Calculated properties

CN adsorbed on the Ru(0001) surface precovered with 9.8 × 10^14 O atoms/cm², 1.02 nm² cell by optB88-vdW//rev-vdW-DF2 (remark: the same calculation in rev-vdW-DF2 missed its lab check on clean surfaces) => formation energy (against CH4(g), NH3(g) and H2(g)) 2.77 eV, change in adsorption energy from the clean surface (positive if weaker) 1.09 eV
amorphous InGaZnO$_{4}$ generated with a cooling rate of 3 K/ps, Ga atom (bonded to 4 O; 3.41 Å from the defect) at an O vacancy holding one H (charge -1; as H on metal; the missing O was bonded to 2 In and 1 Ga; nearest metals Ga at 1.5 Å, In at 1.8 Å, In at 2.3 Å, Zn at 3.1 Å and Zn at 3.2 Å) by LAK on r2SCAN geometries (remark: such values missed their lab check; a learned potential made the glass; it may ionize in a larger cell; metals trap two of the electrons, and in HSE06 such forms are almost never as stable as charge +1) => quadrupole coupling C_Q of ⁷¹Ga -16.9 MHz
gaseous WCp(CO)⁺, triplet, cation of: carbonyl(cyclopentadienyl)tungsten by ωB97M-V//ωB97X-D3(BJ) => electronic energy of the quintet relative to the triplet 0.26 eV
Cu (Fm$\bar{3}$m), Mg-H pair (Mg on Cu's site and interstitial H), 108-site supercell by RPBE on rescaled r2SCAN geometries (remark: not checked against measurements) => binding energy (of the most stable configuration found, positive if they attract) 0.006 eV
exchange reaction H$_{2}$O$_{2}$ + [VO$_{2}$(OH)$_{2}$]⁻ ⇌ H$_{2}$O + [VO(O$_{2}$)(OH)$_{2}$]⁻ in aq. solution, ligand, in any protonation state: peroxide by LC-ωPBE-D3(BJ)/SMD//B3LYP-D4 with no outer waters (remark: not checked against measurements, and ωB97M-V/SMD's mean absolute error on binding constants is 8.1 log units) => log10 of the equilibrium constant at 25 °C 4.2
Si-for-Hf substitution at a (011)-plane 90° domain wall with head-to-tail polarization in the Pca2_1 phase of HfO$_{2}$, a twin that exchanges b and c, by the operation (a,c,b), charge 0, defect at (0.5, 0.5, 0) of the non-polar parent's cell, one defect per 74 Å² of wall by r2SCAN+rVV10 => shortest bond of Si (at its best place at the wall) 1.63 Å, Bader charge of Si (at its best place at the wall) 3.31 e, shortest bond of Si (in its preferred domain) 1.76 Å, Bader charge of Si (in its preferred domain) 3.29 e
4H-SiC, pair made of antisite carbon on the silicon sublattice and an oxygen interstitial defect, 4H polytype, charge 0, C1 symmetry by RPBE at r2SCAN's lattice => bond length O-C (at the defect) 1.419 Å, bond length C-C (the shortest at the defect) 1.558 Å
gaseous CHF2CHF, name: 1,2,2-trifluoroethyl radical by binary-encounter-Bethe (BEB) theory on Hartree-Fock orbitals with an ωB97M-V threshold (remark: not checked against measurements) => electron energy at the peak of the ionization cross section 112 eV
tetragonal GeO$_{2}$, pair made of fluorine replacing oxygen and nitrogen replacing oxygen, in its lowest form at each charge by DD-r2SCAN (remark: not checked against measurements) => transition level above valence band (+1/0) 2.45 eV, pressure coefficient of the transition level's height above the valence band (+1/0) -1 meV/GPa, pressure coefficient of the transition level's depth below the conduction band (+1/0) 53 meV/GPa
Nb2N (P-31m), H trapped at a vacancy of Nb, H next to 3 Nb and 1 N, including the vacancy's formation, H taken from H2 gas, removed Nb referred to the pure element by r²SCAN (remark: not checked against measurements) => solution energy (without zero-point energy) 2.44 eV, solution energy (with zero-point energy) 2.50 eV
one In atom on suspended single-layer 1H-WSe$_{2}$ containing one W vacancy, at the transition state for passing through by r2SCAN+rVV10 => height above the sheet's mid-plane 2.51 Å, Bader charge of In 0.80 e, Hirshfeld moment of In 0.18 μB, net spin moment 1 μB, shortest In-Se distance 2.54 Å, deformation energy of the sheet 1.26 eV
(La,Y):Hf$_{0.5}$Zr$_{0.5}$O$_{2}$, tetragonal P42/nmc, 6.25% La plus 6.25% Y cation-site substitution with compensating vacancies on 3.12% of O sites, stress-free, one quasi-random Hf14Zr14La2Y2O62 cell by LDA (remark: the same calculation in r2SCAN+rVV10 missed its lab check) => energy relative to the polar Pca21 phase -29.1 meV per formula unit
Al$_{2}$Cu (I4/mcm), off-center Zr on Al's site by LAK + defect scattering theory (remark: not checked against measurements; a host atom left its site as it relaxed) => residual resistivity in the dilute limit (averaged over directions) 12.3 μΩ cm per at.%
reaction Rh(C2H4)2(Cp)* → Rh(cyclo[CCHCHCHCH])(C2H4)2* + H* on Rh(111) precovered with 3.8 NH per nm², 1.57 nm² cell by RPBE//rev-vdW-DF2 (remark: the reactant is unbound in this method, so this means little) => activation barrier from the adsorbed reactant 0.53 eV
Sn-for-Si substitution in a freestanding monolayer of MoSi$_{2}$N$_{4}$ by rev-vdW-DF2 (remark: not checked against measurements) => formation energy when neutral (from α-Sn and diamond-structure Si) 4.22 eV
rutile TiO2 with 1 Al for Ti and 1 Ta for Ti in 8 formula units, lowest arrangement found, (101) film clamped to the lattice of RuO2, space group P1, the ideal rutile cell's axes by r2SCAN+rVV10 (remark: not checked against measurements; for one orientation of the dopants; undoped rutile TiO2 comes out much too soft; includes local shifts around the defects) => mean polar displacement of Ti along a 0.019 Å, mean polar displacement of Ti along b 0.018 Å, mean polar displacement of Ti along c 0.033 Å, ionic polarization from formal charges 6.9 μC/cm²
amorphous SiOCN (hydrogen content 11 at.%, cell composition Si$_{40}$O$_{40}$N$_{18}$C$_{10}$H$_{14}$), reaction Si-C + H2 → Si-H + H-C of one molecule with one Si-C bond, at one 1.98 Å bond picked for a low transition state, with the attacked Si bonded to 2 O, 1 N and 1 C, and the leaving C to 2 H and 2 Si at angles of 97°, 109° and 140° to the bond by r2SCAN on r2SCAN+rVV10 geometries (remark: barely checked against measurements; the glass is a bond-switching model; other bonds change too; probably about 0.2 eV too low, to judge by coupled cluster on molecules) => transition-state energy (relative to the free gas and the empty glass) 1.77 eV, activation barrier (from the molecule's lowest state beside the bond) 1.79 eV
orthorhombic Pca2₁ ZrO$_{2}$ with Ce on 6.25% of cation sites, the dopants ordered in consecutive neighbouring cation planes perpendicular to the polar phase's b axis, stress-free, Zr30Ce2O64 cell, single domain, axis 1 the long one and 3 along the polarization as counted from fluorite by r2SCAN+rVV10 => clamped-ion piezoelectric constant e33 0.66 C/m², internal-strain part of the piezoelectric constant e33 -2.54 C/m², clamped-ion elastic constant C33 415 GPa
N + Si system (two neutral atoms in free space), lowest electronic state found, classical scattering by the repulsive part of the potential, by centre-of-mass energy by scalar-relativistic MP2 (remark: not checked against measurements; the basis may hold a barely bound electron too tightly) => momentum-transfer cross section (at 3000 eV) 0.156 Å²
amorphous In-Ga oxide (In:Ga = 1:2), O atom (bonded to 3 Ga at 1.86 to 1.92 Å), defect-free, quenched sample 1 by r²SCAN (remark: such values missed their lab check; a learned potential made the glass) => quadrupole coupling C_Q of ¹⁷O 4.92 MHz, field-gradient asymmetry η 0.65
Pt8In2As (P4/mmm), r2SCAN structure by GGA-PBEsol => product ρλ of resistivity and mean free path (constant mean free path, along a) 20.4 ×10⁻¹⁶ Ω m², product ρλ of resistivity and mean free path (constant mean free path, along c) 23.2 ×10⁻¹⁶ Ω m², product ρλ of resistivity and mean free path (constant mean free path, from the conductivity's mean over directions) 21.3 ×10⁻¹⁶ Ω m²
RuCp2 adsorbed on bare β-Ga2O3(010), coverage 0.73 per nm², intact by r2SCAN+rVV10 (remark: not checked against measurements; the surface is metastable, as it has a lower form) => adsorption energy (negative if bound) -1.26 eV
a-GaZnO (Ga:Zn = 1:2), O atom (bonded to 1 Ga and 2 Zn; 2.91 Å from the defect) at interstitial H (charge -1; as H on metal; nearest metals Zn at 1.6 Å, Zn at 1.6 Å, Zn at 2.6 Å, Zn at 2.8 Å and Zn at 3.5 Å) by HSE06 on r2SCAN geometries (remark: such values missed their lab check; a learned potential made the glass; usually not the lowest form at this charge; includes a lasting rearrangement of the glass) => quadrupole coupling C_Q of ¹⁷O 3.22 MHz
polar orthorhombic (Pca21) Hf0.5Zr0.5O2 with La on 3.12% of the cation sites, Sc on 3.12% of the cation sites and compensating vacancies on 1.56% of the O sites, stress-free, one quasi-random Hf15Zr15LaScO63 cell by HSE06 on r2SCAN+rVV10 geometries (remark: not checked against measurements) => calculated band gap (counting any defect levels) 4.93 eV